Computed values

Crystal  Symmetry  Case  Method  Remark  Result
elementary step SiCl₃* + * → SiCl₂* + Cl* on NiSi₂(111) with Si termination  -  -  harmonic transition-state theory on rev-vdW-DF2  this method missed its lab check on barriers  log10 of the forward rate constant in s⁻¹ at 200 °C 3.6; log10 of the forward rate constant in s⁻¹ at 300 °C 5.1; log10 of the forward rate constant in s⁻¹ at 400 °C 6.2; log₁₀(k_−1/s⁻¹), reverse step, per site with θ = 1 for each reacting adsorbate, T = 300 °C 5.3
beta-silicon nitride  P6₃/m, No. 176  native N interstitial, total spin moment of 1 μB in the +2 charge state and 0 μB in the +1 charge state  HSE06  -  (2+/+) thermodynamic transition level above the valence band edge 0.25 eV; (2+/+) thermodynamic transition level below the conduction band edge 5.51 eV
amorphous SiO2 with one OH group to six Si (modelled as Si36O75H6)  -  reaction Si-O + HCl → Si-Cl + H-O of one molecule with one Si-O bond, at one 1.64 Å bond picked for a low transition state, with the attacked Si bonded to 4 O, and the leaving O to 2 Si at an angle of 125° to the bond  r2SCAN+rVV10  the glass is a bond-switching model  theoretical Eg(Γ) before the molecule arrives 6.28 eV; theoretical cell bandgap at the Γ point with the molecule adjacent, prior to reaction 6.20 eV; theoretical Eg (supercell, Γ, product state) 6.04 eV
the reaction CH2CHCH2* → CH2CHCH* + H* on Si-terminated CoSi2(111) precovered with 16.1 Si per nm²  -  1.12 nm² cell  RPBE//rev-vdW-DF2  the clean surface was searched harder than the layer  ΔΔE_TS (covered − clean, each vs. gas phase) 0.24 eV
missing Al atom in the fcc Al(331) surface  -  ideal bulk termination  r²SCAN  not checked against measurements  E_form vs. bulk 0.20 eV
OH-terminated amorphous SiO₂ (4.1 OH nm⁻²)  -  gain peak (mostly the O-H stretch of weakly hydrogen-bonded OH bonded to Si) in the infrared difference spectrum (after less before, reacting groups only, field normal to the surface, 20 cm-1 line width) of the step O-H* + SiH2I2 → O-SiH2I* + HI, cell area 1.5 nm²  r2SCAN+rVV10  such values missed their lab check in r2SCAN+rVV10; one small patch, and a learned potential made the glass; the product may have lower forms  harmonic frequency ω 3634 cm^-1
amorphous MoO3 with 4.1 OH per nm² (a model of molybdenum's native oxide) versus amorphous SiO2 with 4.1 OH per nm²  -  initial uptake of trichloro(cyclopentadienyl)hafnium with no inhibitor, precursor at 10 Pa  transition-state theory on r2SCAN+rVV10 (no better than guessing on published processes)  this method missed its lab check on sticking probabilities; first steps on ideal surfaces, not a film's selectivity; one patch of a glass that a learned potential made; the slab has a lower form; this approach missed its lab check on selectivity; uptake on SiO2 may be too low  log₁₀ of the uptake-rate ratio of oxidized Mo to SiO₂ at 350 °C 0.3
amorphous oxide with a metal composition of In:Ga:Zn = 1:3:6  -  Zn atom (bonded to 4 O; 3.91 Å from the defect) at an O vacancy holding two H (charge +2; as one H on metal and a hydroxyl; the missing O was bonded to 1 In, 1 Ga and 2 Zn; nearest metals Ga at 1.9 Å, Zn at 2.0 Å, Zn at 2.2 Å, In at 3.1 Å and Ga at 3.5 Å)  HSE06 on r2SCAN geometries  such values missed their lab check; a learned potential made the glass  ⁶⁷Zn C_Q 18.9 MHz